When MgTe in F-43m is calculated with diffusion Monte Carlo on cohesion (with LDA's fixed nodes), the cohesive energy E_coh from diffusion quantum Monte Carlo is 3.09 eV per atom. When MgTe (phase not stated) is measured, the cohesive energy is 132 kcal/mol (four-coordinate structure).
We ran diffusion Monte Carlo on cohesion (with LDA's fixed nodes) on B1 sodium fluoride and found that its cohesive energy E_coh from diffusion quantum Monte Carlo is 3.99 eV per atom. Experimentally, NaF (Fm-3m) has a cohesive energy of 181.8 kcal/mol (experimental atomization energy per formula unit).
We ran diffusion Monte Carlo on cohesion (with LDA's fixed nodes) on benitoite-type BaO9Si4 and found that its cohesive energy E_coh from diffusion quantum Monte Carlo is 6.36 eV per atom.
When cubic antiperovskite Ca3NSb is calculated with diffusion Monte Carlo on cohesion (with LDA's fixed nodes), the cohesive energy E_coh from diffusion quantum Monte Carlo is 3.79 eV per atom.
We ran diffusion Monte Carlo on cohesion (with LDA's fixed nodes) on tristrontium aluminate in I4/mmm, #139 and found that its cohesive energy E_coh from diffusion quantum Monte Carlo is 5.84 eV per atom.
We ran diffusion Monte Carlo on cohesion (with LDA's fixed nodes) on C5A3 (C5A3) and found that its cohesive energy E_coh from diffusion quantum Monte Carlo is 6.14 eV per atom.
When I3RbSr in Cmcm, #63 is calculated with diffusion Monte Carlo on cohesion (with LDA's fixed nodes), the cohesive energy E_coh from diffusion quantum Monte Carlo is 3.26 eV per atom.
When B2Na4O5 in C2/c, #15 is calculated with diffusion Monte Carlo on cohesion (with LDA's fixed nodes), the cohesive energy E_coh from diffusion quantum Monte Carlo is 5.07 eV per atom.
When Na3Mg2SbS6 in C2/m is calculated with diffusion Monte Carlo on cohesion (with LDA's fixed nodes), the cohesive energy E_coh from diffusion quantum Monte Carlo is 3.45 eV per atom.
We ran diffusion Monte Carlo on cohesion (with LDA's fixed nodes) on o-phosphoric anhydride and found that its cohesive energy E_coh from diffusion quantum Monte Carlo is 5.11 eV per atom. In the lab, P2O5 (phase not stated) shows a cohesive energy of 4.9855 eV per atom (enthalpy of atomisation at 298.15 K).
We ran diffusion Monte Carlo on cohesion (with LDA's fixed nodes) on strontium magnesium diphosphate in P21/c, #14 and found that its cohesive energy E_coh from diffusion quantum Monte Carlo is 5.63 eV per atom.
We ran diffusion Monte Carlo on cohesion (with LDA's fixed nodes) on Na5P3Si in P21/c, #14 and found that its cohesive energy E_coh from diffusion quantum Monte Carlo is 2.77 eV per atom.
When AsF6HI3OP in Pnma, #62 is calculated with diffusion Monte Carlo on cohesion (with LDA's fixed nodes), the cohesive energy E_coh from diffusion quantum Monte Carlo is 3.12 eV per atom.
When Rb2Te2 in P-62m, #189 is calculated with diffusion Monte Carlo on cohesion (with LDA's fixed nodes), the cohesive energy E_coh from diffusion quantum Monte Carlo is 2.64 eV per atom.
We ran diffusion Monte Carlo on cohesion (with LDA's fixed nodes) on Al3CNNa4O13Si3 in Ccc2, #37 and found that its cohesive energy E_coh from diffusion quantum Monte Carlo is 5.83 eV per atom.
When Ca2Si5N8 in Cc is calculated with diffusion Monte Carlo on cohesion (with LDA's fixed nodes), the cohesive energy E_coh from diffusion quantum Monte Carlo is 5.81 eV per atom.